ZnEu2Si3 [P6/mmm] was studied in r2SCAN, where its density equals 5.88 g/cm³, its energy above competing phases equals -32 meV/atom, its cohesive energy equals 3.91 eV/atom and its states at Fermi level equals 0.54 per eV per atom.

Within PBE, Co5CrGe2 [P4/mmm] is found to have a volume of 11.7 Å³ per atom.

Li5NCl2 [R-3m] was studied in r2SCANh, where its net magnetic moment equals 0.00 μB per atom.

Rb2FeTiO4 [I-4] was studied in r2SCAN+U, where its computed least direct gap equals 2.86 eV.